Calculated properties

According to rev-vdW-DF2, SiH3 on the (110) surface of molybdenum precovered with 2.9 (CH3)3CN species per nm² (A = 1.75 nm²) (remark: this method missed its lab check on clean surfaces; an adsorbed state may be short-lived) has an E_f (vs. SiH4(g), H2(g)) of -1.94 eV.
At the RPBE//rev-vdW-DF2 level, AlH(CH3)2Cl on Al-terminated θ-CuAl2(001) (remark: the same calculation in rev-vdW-DF2 missed its lab check; an adsorbate has partly split) shows a formation energy (reference phases: Al(s), CH4(g), HCl(g), H2(g)) of -0.49 eV.
At the rev-vdW-DF2 level, SiFN(CH3)2 adsorbed on Si-terminated PtSi(011) (axes b < a < c) (remark: this method missed its lab check) shows a ΔE_form against gas-phase CH4, NH3, SiH4, HF and H2 of -1.08 eV.
According to DD-PBE0, substitutional N at the O site in low-density amorphous InGaZnO4 (ρ = 5.53 g/cm³) (Fermi level at Ec, reference states 1/2 N2 and 1/2 O2, first shell of the O site before defect formation: Ga 1.86 Å, Zn 1.94 Å, In 2.32 Å, In 2.40 Å) (remark: a learned potential made the glass; not checked against measurements, and a related check on crystals missed; a single hole may be bound too weakly; one site in one model) has a charged-state formation energy (q = 0) of 4.97 eV.
At the optB88-vdW//rev-vdW-DF2 level, the CH2NC adsorbate on Ni(111) (remark: the same calculation in rev-vdW-DF2 missed its lab check) shows a formation energy relative to CH4(g), NH3(g) and H2(g) of 3.07 eV.
At the RPBE on r2SCAN geometries level, V_W in a-Ru46W28N26 (average over sites) (remark: not checked against measurements; a learned potential made the glass; only 2 sites gave a value; sites were chosen for an easy hop of the host's atom) shows a formation energy under W-rich conditions (μ_W set to bulk W) of 1.67 eV.
At the HSE06 (relaxed in HSE06) level, absorbed moisture (a single H2O, molecular or as two -OH groups) in amorphous indium-gallium-zinc oxide with a metal atom ratio of 1:1:4 (mean over sites beside voids, Fermi level at the conduction band minimum, against water vapour) (remark: a learned potential made the glass; not checked against measurements, and a related check on crystals missed; without dispersion) shows a formation energy (charge 0, as two hydroxyls) of -0.99 eV and a formation energy (charge 0, as a whole molecule) of -0.31 eV.
At the r2SCAN+rVV10//rev-vdW-DF2 level, SiClI on the Si-terminated C49-TiSi2(021) surface (a < c < b) (remark: the same calculation in rev-vdW-DF2 missed its lab check) shows an energy of formation from HCl(g), SiH4(g), HI(g) and H2(g) of -2.48 eV.
At the optB88-vdW//rev-vdW-DF2 level, Ru(tmm) adsorbed on Ru(0001) (tmm: trimethylenemethane) (remark: the same calculation in rev-vdW-DF2 missed its lab check) shows a formation energy relative to Ru(s), CH4(g) and H2(g) of 3.86 eV.
At the rev-vdW-DF2 level, the IrI adsorbate on Ir(111) (remark: this method missed its lab check) shows a formation energy relative to Ir(s), HI(g) and H2(g) of -0.34 eV.
At the HSE06 level, Cl on O's site in amorphous In-Ga-Zn oxide (In:Ga:Zn = 1:3:6) (at an O site originally bonded to Ga at 1.83 Å, Zn at 2.04 Å, In at 2.13 Å, Fermi level at the conduction band minimum, against ½Cl2 and ½O2) (remark: a learned potential made the glass; not checked against measurements; one site in one model) shows a charged-state formation energy (q = +1) of 1.37 eV and a charged-state formation energy (q = -1) of 2.40 eV.
According to rev-vdW-DF2, CHNH2 adspecies on the Si termination of NiSi2(111) (remark: this method missed its lab check) has a formation energy relative to CH4(g), NH3(g) and H2(g) of 1.48 eV.